Calculated properties

DFT-PBE predicts that SrBaHf2O6 (strontium barium hafnium oxide) in P4/mmm (remark: doubtful) has a hole mass (harmonic mean over directions) of 1.221 m_e.
DFT-r2SCAN predicts that ScBa2TaO6 (scandium barium tantalum oxide) in P4/mmm (remark: doubtful) has a hole mass (harmonic mean over directions) of 0.819 m_e.
DFT-PBEsol predicts that Sc2SnSiO7 in Cm has a hole mass (harmonic mean over directions) of 2.148 m_e.
PBE+D3 gives ordered KI0.5Br0.5 in P4/mmm (remark: doubtful) a hole mass (harmonic mean over directions) of 0.902 m_e.
DFT-r2SCAN gives Ba2AlTaO6 (barium aluminum tantalum oxide) in Fm-3m (remark: doubtful) a hole mass (harmonic mean over directions) of 1.171 m_e.
DFT (LDA) predicts that MgZn5O6 (magnesium zinc oxide) in P31m (-2.25% isotropic strain within the (0001) plane) has a hole mass (harmonic mean over directions) of 0.574 m_e.
DFT-PBEsol gives K2SeBr6 in Fm-3m (+1% isotropic strain within the (001) plane) (remark: doubtful) a hole mass (harmonic mean over directions) of 0.955 m_e.
DFT-PBE predicts that open-framework Si (Si24) (+1.5% isotropic strain within the (100) plane) has a hole mass (harmonic mean over directions) of 0.298 m_e, an energy relative to the unstrained cell of 5.676 meV/atom and a mean in-plane stress, positive in tension of 2.716 GPa. When unstrained Si (Fd-3m) is measured, the hole mass is 0.54 m_e.
rVV10 predicts that NaLi2CuTiSe4 in P-42m (remark: doubtful) has a hole mass (harmonic mean over directions) of 1.450 m_e.
r²SCAN+D3(BJ) gives AlB3N4 in P-6m2 (at 2 GPa) a hole mass (harmonic mean over directions) of 1.263 m_e.
RPBE gives CuGaSSe in Cc (ε_biax = +2.4% in the (100) plane, all other strains zero) (remark: doubtful: the gap is so narrow that the bands may be inverted) a hole mass (harmonic mean over directions) of 0.502 m_e.
DFT-r2SCAN predicts that Pb2ScVO6 (lead scandium vanadium oxide) in Amm2 has a hole mass (harmonic mean over directions) of 0.593 m_e, a shear modulus (Hill average) of 36.69 GPa, a Young's modulus (Hill average) of 95.87 GPa, a Poisson's ratio (Hill average) of 0.307 and a longitudinal speed of sound in a polycrystal of 4.234 km/s.